Ca<sub>2</sub>Ni<sub>0.5</sub>Co<sub>0.5</sub>WO<sub>6</sub> (P2<sub>1</sub>/c), disordered solid solution by r2SCAN+U => net magnetic spin moment μ<sub>spin</sub> 0.00 μ_B/atom
ErKO<sub>2</sub> (R-3m), Cl<sub>O</sub> defect, at the defect's most favorable μ limit by r2SCAN with HSE06 band edges (remark: further charges may be stable) => formation energy ΔE<sub>f</sub> with the Fermi level at the center of the bandgap 1.58 eV
GaAuSr (P6<sub>3</sub>/mmc), gold-197 Mössbauer spectra by DFT (r2SCAN) => Mössbauer quadrupole splitting of gold 3.40 mm/s, V<sub>zz</sub> at the Au nucleus 32.1 ×10²¹ V/m², asymmetry parameter of the electric field gradient at Au 0.00
Sn<sub>3</sub>Ir<sub>2</sub>RhSc<sub>3</sub> (P-62m) by DFT (r2SCAN) => V<sub>zz</sub> at the Ir nucleus 38.8 ×10²¹ V/m², asymmetry parameter of the electric field gradient at Ir 0.00, magnitude of the Ir quadrupole coupling constant 766 MHz, maximum iridium nuclear quadrupole resonance (NQR) frequency 383 MHz
Ca<sub>4</sub>GeN<sub>4</sub> (P2<sub>1</sub>/c) by r2SCAN+SOC => intrinsic carrier density at 900 K 2.2e+15 cm^-3
IrErSi (Pnma) by DFT (r2SCAN) => V<sub>zz</sub> at the Ir nucleus -14.9 ×10²¹ V/m², asymmetry parameter of the electric field gradient at Ir 0.91, magnitude of the Ir quadrupole coupling constant 295 MHz, maximum iridium nuclear quadrupole resonance (NQR) frequency 166 MHz
P42/mnm TiO2(100) on Fm-3m PbSe(100) by r2SCAN+rVV10 with HSE06 band edges (remark: this method missed its lab check) => ΔE<sub>c</sub> (film relative to the substrate) 0.13 eV
IrCa<sub>2</sub>Ge<sub>3</sub> (Fmmm), iridium-193 Mössbauer spectra by DFT (r2SCAN) => Mössbauer quadrupole splitting of iridium 4.09 mm/s, V<sub>zz</sub> at the Ir nucleus 26.5 ×10²¹ V/m², asymmetry parameter of the electric field gradient at Ir 0.00
InPtBa<sub>4</sub> (P2<sub>1</sub>/m) by DFT (r2SCAN) => V<sub>zz</sub> at the Pt nucleus 6.93 ×10²¹ V/m², asymmetry parameter of the electric field gradient at Pt 0.82
InZrFe<sub>2</sub> (Pmma) by r2SCAN+SOC => m<sub>L</sub>(Zr) with spins along the c direction -0.014 μB, m<sub>orb</sub>(Zr) for M ∥ b -0.026 μB
ScY<sub>3</sub>O<sub>6</sub> (Cmc2<sub>1</sub>), Ni<sub>Sc</sub> defect, at the defect's most favorable μ limit by r2SCAN with HSE06 band edges => formation energy ΔE<sub>f</sub> with the Fermi level at the center of the bandgap 0.08 eV
Pt<sub>4</sub>Ti<sub>3</sub>Sb<sub>4</sub> (I-42m), mobile electrons by HSE06+SOC => S (300 K, doping 1e+18 cm⁻³) -559 uV/K, S (300 K, doping 1e+19 cm⁻³) -363 uV/K, S (300 K, doping 1e+20 cm⁻³) -189 uV/K, S (300 K, doping 1e+21 cm⁻³) -83 uV/K
PdIrNb<sub>2</sub> (P4/mmm) by DFT (r2SCAN) => V<sub>zz</sub> at the Nb nucleus -0.95 ×10²¹ V/m², magnitude of the Nb quadrupole coupling constant 7.35 MHz, V<sub>zz</sub> at the Ir nucleus 3.85 ×10²¹ V/m², asymmetry parameter of the electric field gradient at Ir 0.00
Co2Pd2Pt5 (P-1) by DFT (r2SCAN) => V<sub>zz</sub> at the Co nucleus -4.40 ×10²¹ V/m², asymmetry parameter of the electric field gradient at Co 0.15, magnitude of the Co quadrupole coupling constant 44.7 MHz, maximum cobalt nuclear quadrupole resonance (NQR) frequency 9.56 MHz, V<sub>zz</sub> at the Pd nucleus 1.16 ×10²¹ V/m²
Nb<sub>3</sub>SBr<sub>7</sub> (P3m1) by r2SCAN+rVV10 shifted to the HSE06 gap => direct-transition absorption coefficient α(589 nm) 5.5 per μm
AuCu<sub>4</sub>Pt<sub>3</sub> (I4/mmm) by DFT (r2SCAN) => V<sub>zz</sub> at the Au nucleus 14.3 ×10²¹ V/m², asymmetry parameter of the electric field gradient at Au 0.00, magnitude of the Au quadrupole coupling constant 190 MHz, maximum gold nuclear quadrupole resonance (NQR) frequency 94.8 MHz